At the PBE+D3(BJ) level, a neutral S vacancy (V(S)) (site 3 of 4) in ordered Ti0.5Zr0.5S2 (space group No. 156) (24 atoms/cell) shows a mean outward NN displacement Δr around the defect of 0.262 Å and a largest displacement magnitude among host-lattice atoms of 0.265 Å.
According to DFT-PBEsol, a neutral Ta-on-Ga antisite in Cd2GaTaP4 (space group Pmm2) (32-atom cell) has a mean outward NN displacement Δr around the defect of 0.002 Å and a largest displacement magnitude among host-lattice atoms of 0.082 Å.
At the DFT-PBE level, a neutral Sr vacancy (V(Sr)) in SrI2 (space group No. 225) (24 atoms/cell) shows a mean outward NN displacement Δr around the defect of 0.111 Å and a largest displacement magnitude among host-lattice atoms of 0.111 Å.
At the DFT-PBEsol level, a neutral O vacancy (V(O)) (next to 3 Mg and 3 Zn) in Mg2ZnO3 (space group No. 12) (biaxial ε∥ = -1% in (11-20) ({110} in cubic indices), 24 atoms/cell) shows a mean outward NN displacement Δr around the defect of -0.045 Å and a largest displacement magnitude among host-lattice atoms of 0.177 Å.
According to DFT-PBEsol, neutral antisite Ge on the Si sublattice (Ge(Si)) (next to 4 C) in Ge2SiC (space group No. 156) (32 atoms/cell) has a mean outward NN displacement Δr around the defect of 0.091 Å and a largest displacement magnitude among host-lattice atoms of 0.103 Å.
At the DFT-PBE level, neutral antisite Pt on the Ru sublattice (Pt(Ru)) in RuPt2 (space group No. 71) (27 atoms/cell) shows a mean outward NN displacement Δr around the defect of 0.030 Å and a largest displacement magnitude among host-lattice atoms of 0.070 Å.
At the DFT-PBE level, a neutral Si vacancy (V(Si)) (site 2 of 2) in Ti2PtNiSi2 (space group No. 26) (24 atoms/cell) shows a mean outward NN displacement Δr around the defect of -0.061 Å and a largest displacement magnitude among host-lattice atoms of 0.171 Å.
According to DFT-PBE, a neutral O vacancy (V(O)) (site 4 of 4) in TaAsO5 (space group No. 62) (28 atoms/cell) has a mean outward NN displacement Δr around the defect of 0.021 Å and a largest displacement magnitude among host-lattice atoms of 2.581 Å.
According to DFT-PBEsol, a neutral Ge vacancy (V(Ge)) (site 3 of 3) in SnGe5Se6 (space group No. 6) (24 atoms/cell) has a mean outward NN displacement Δr around the defect of 0.051 Å and a largest displacement magnitude among host-lattice atoms of 0.228 Å.
At the DFT-PBEsol level, a neutral O vacancy (next to 3 Ga) in In2GaAlO6 (space group P-6m2) (30-atom cell) shows a mean outward NN displacement Δr around the defect of -0.107 Å and a largest displacement magnitude among host-lattice atoms of 0.107 Å.
According to DFT-PBEsol, a neutral Al vacancy (V(Al)) (site 1 of 2) in MgAl3B8 (space group No. 47) (48 atoms/cell) has a mean outward NN displacement Δr around the defect of 0.011 Å and a largest displacement magnitude among host-lattice atoms of 0.106 Å.
At the DFT-PBEsol level, a neutral Zn-on-Si antisite in CdZnSiO4 (space group I212121) (28-atom cell) shows a mean outward NN displacement Δr around the defect of 0.229 Å and a largest displacement magnitude among host-lattice atoms of 0.343 Å.